## the reaction [CH3][N]1[SiH]2[N]([CH3])[C]12[CH3]* → cyclo[C(CH3)N(CH3)SiHN(CH3)]* on Ni(111)
r2SCAN+rVV10//rev-vdW-DF2 results
remark: the same calculation in rev-vdW-DF2 missed its lab check; it probably has a faster way to split; further bonds break past the saddle; the top lies below the separated reactants or products
activation energy (E_a) relative to the adsorbed reactant state: 0.57 eV
E_a,app (from the gas-phase reactant): -3.33 eV

## transfer of the acetylacetonate ligand from adsorbed Al(acac)Cl to the Al/Ru-terminated RuAl(110) surface to give adsorbed AlCl, acac: acetylacetonate
RPBE//rev-vdW-DF2 results
remark: DFT didn't follow the whole path
activation energy (E_a) relative to the adsorbed reactant state: 0.61 eV

## fragmentation of adsorbed SiH₂SiH₂SiH₂ into SiH₂SiH₂ and SiH₂ adspecies on Si-terminated Mo₅Si₃(110)
r2SCAN+rVV10//rev-vdW-DF2 results
remark: the same calculation in rev-vdW-DF2 missed its lab check; the saddle has no imaginary mode on a rigid slab
activation energy (E_a) relative to the adsorbed reactant state: 0.76 eV

## the reaction NiHCl* → NiCl* + H* on Al-terminated Ni2Al3(10-11)
rev-vdW-DF2 results
remark: this method missed its lab check
activation energy (E_a) relative to the adsorbed reactant state: 0.41 eV

## reaction Ru(chd)(CO)₃* → Ru(CO)₃* + chd* on Ru(101̄5), chd: 1,3-cyclohexadiene
RPBE//rev-vdW-DF2 results
remark: the barrier may be far too high, as the path may not begin at the reactant's lowest pose; it probably has a faster way to split; DFT didn't follow the whole path
activation energy (E_a) relative to the adsorbed reactant state: 1.38 eV

## splitting of AlH₃(N(CH₃)₃)* into AlH₃* and N(CH₃)₃* on the Rh(111) surface precovered with 9.9 F per nm², in-plane cell area 1.01 nm²
optB88-vdW//rev-vdW-DF2 results
remark: the same calculation in rev-vdW-DF2 missed its lab check on clean surfaces' barriers; an adsorbed state may be short-lived; it may split as it lands
activation energy (E_a) relative to the adsorbed reactant state: 2.27 eV

## the reaction NiCp(NO)* → Ni(cyclo[CCHCHCHCH])(NO)* + H* on Ni/Si-terminated NiSi(111) precovered with 2.6 N(CH3)2 per nm², 1.16 nm² cell
optB88-vdW//rev-vdW-DF2 results
remark: the same calculation in rev-vdW-DF2 missed its lab check on clean surfaces' barriers; the layer rearranges into a higher form than its reference, and a lower one may exist; an adsorbed state may be short-lived; a lower path may have been missed
activation energy (E_a) relative to the adsorbed reactant state: 1.74 eV

## the reaction (Cp)* → cyclo[CCHCHCHCH]* + H* on Co/Si-terminated CoSi(100) precovered with 15.4 Si per nm², 1.17 nm² cell
r2SCAN+rVV10//rev-vdW-DF2 results
remark: the same calculation in rev-vdW-DF2 missed its lab check on clean surfaces' barriers; the surface itself rearranges; the layer rearranges into a higher form than its reference, and a lower one may exist; the slab's lower magnetic state isn't used
activation energy (E_a) relative to the adsorbed reactant state: 1.84 eV
E_a of the reverse step, with the products adsorbed apart as the reference: 1.60 eV
change in apparent activation energy relative to the clean surface, both measured from the gas phase: 0.46 eV

## (CH₃)₂NNH₂* → CH₃N(CH₂)NH₂* + H* on Mo(110) precovered with 8.0 Cl/nm², in-plane cell area 1.12 nm²
RPBE//rev-vdW-DF2 results
remark: the layer rearranges into a higher form than its reference, and a lower one may exist; the barrier may be too high, as the path starts above the reactants' lowest state; the reactant is unbound in this method, so this means little
activation energy (E_a) relative to the adsorbed reactant state: 1.64 eV

## loss of one H atom from adsorbed CH₂ to the surface, forming CH* and H*, on Al-terminated NiAl(100)
rev-vdW-DF2 results
remark: this method missed its lab check
activation energy (E_a) relative to the adsorbed reactant state: 1.64 eV

## the reaction Cu(CF3C(O)CC(CF3)O)(cod)* → Cu(cod)* + CF3C(O)CC(CF3)O* on Al/Cu-terminated η2-CuAl(001) (axes b < c < a), cod: 1,5-cyclooctadiene
RPBE//rev-vdW-DF2 results
activation energy (E_a) relative to the adsorbed reactant state: 0.16 eV

## elementary step ScI₃* → ScI₂* + I* on Al₃Sc(111) (Al/Sc termination, C₂H₅ precoverage 5.2 nm⁻²), in-plane cell area 1.16 nm²
r2SCAN+rVV10//rev-vdW-DF2 results
remark: the same calculation in rev-vdW-DF2 missed its lab check on clean surfaces' barriers; the layer rearranges into a higher form than its reference, and a lower one may exist; getting through the layer probably has a higher barrier; only an estimate, as no saddle converged
activation energy (E_a) relative to the adsorbed reactant state: 1.10 eV
E_a,app (from the gas-phase reactant): -0.38 eV

## surface step CH₃CH* → CH₃* + CH* on Al-terminated ZrAl₃(110) with the D0₂₃ structure
optB88-vdW//rev-vdW-DF2 results
remark: the same calculation in rev-vdW-DF2 missed its lab check
activation energy (E_a) relative to the adsorbed reactant state: 1.82 eV

## reaction CH3* → CH2* + H* on Si-terminated Mo3Si(110) precovered with 7.4 CH3 per nm², in-plane cell area 1.35 nm²
rev-vdW-DF2 results
remark: this method missed its lab check on clean surfaces' barriers; the layer has a lower arrangement that the search missed; the barrier may be too high, as the path starts above the reactants' lowest state
activation energy (E_a) relative to the adsorbed reactant state: 1.03 eV
change in apparent activation energy relative to the clean surface, both measured from the gas phase: 0.91 eV

## the reaction CH3C(O)2CHC(CH3)O* → acac* + O* on Ir(100), acac: acetylacetonate
RPBE//rev-vdW-DF2 results
activation energy (E_a) relative to the adsorbed reactant state: 0.10 eV

## the reaction Ta(HN(CH3)2)(N(CH3)2)4(NH)* → Ta(N(CH3)2)4(NH)* + HN(CH3)2* on N-terminated ε-TaN(10-11)
RPBE//rev-vdW-DF2 results
remark: the top lies below the separated reactants or products
activation energy (E_a) relative to the adsorbed reactant state: -0.08 eV